Compound	Symmetry	Theory	Result
BaPdUO6	P-31c	DFT-r2SCAN	hole effective mass mh* in the (001) plane 1.9 m₀; c-axis hole effective mass 1.6 m₀
Fe10OF19	Amm2	r2SCAN+U	hole mass along the a-axis 8.3 m₀
K2(H3PO4)(SeO4)	Pc	DFT-r2SCAN	hole effective mass mh* at 15° from the (100) normal 3.3 m₀; mh* (15° from c) 5.9 m₀
CaCr2S4	Imma	DFT-r2SCAN	effective mass of holes in the b direction 1.5 m₀; hole mass along the a-axis 1.9 m₀; c-axis hole effective mass 5.3 m₀
CsKAs2P	Fmmm	r2SCAN+rVV10	effective mass of holes in the b direction 0.41 m₀; hole mass along the a-axis 0.59 m₀; c-axis hole effective mass 0.92 m₀
Sr5Fe4MoO15	C2/m	r2SCAN+U	hole effective mass at 4° from the a axis 0.47 m₀; effective mass of holes in the b direction 1.2 m₀; mh* (4° from c*) 3.1 m₀
CoV3Sb2(PO4)6	P1	r2SCAN+U	effective hole mass 7° away from the [1−11] direction 5.1 m₀; effective hole mass 5° away from the [11−1] direction 7.0 m₀; effective hole mass 5° away from the [1−1−1] direction 14 m₀
BaH2	Pnma	DFT-r2SCAN	effective mass of holes in the b direction 0.99 m₀; c-axis hole effective mass 1.4 m₀; hole mass along the a-axis 6.5 m₀
Sn2(OH)2Cl6·5H2O	C2/c	r2SCAN+rVV10	hole effective mass mh* at 2° from the (100) normal 3.8 m₀; effective mass of holes in the b direction 12 m₀; mh* (2° from c) 37 m₀
Na2Cr2USe6	C2/m	DFT-r2SCAN	hole effective mass at 5° from the a axis 1.7 m₀; effective mass of holes in the b direction 4.8 m₀; mh* (5° from c*) 7.3 m₀
MoSb2O6	P-1	DFT-r2SCAN	effective hole mass 11° away from the [11−1] direction 0.69 m₀; effective hole mass 12° away from the [1−10] direction 5.3 m₀; effective hole mass 10° away from the [011] direction 7.3 m₀
CdTcO4Cl	C2/m	DFT-r2SCAN	effective mass of holes in the b direction 3.1 m₀; hole mass along the a-axis 7.4 m₀
HgCd4F10	R-3m	DFT-r2SCAN	hole effective mass mh* in the (001) plane 2.9 m₀
Na2IrAgH6	P-3m1	DFT-r2SCAN	hole effective mass mh* in the (001) plane 2.2 m₀; c-axis hole effective mass 0.88 m₀
K2PtNp3O12	R-3m	DFT-r2SCAN	hole effective mass mh* in the (001) plane 2.0 m₀; c-axis hole effective mass 2.9 m₀
Ra2H2S	P-3m1	r2SCAN+rVV10	hole effective mass mh* in the (001) plane 1.2 m₀; c-axis hole effective mass 0.96 m₀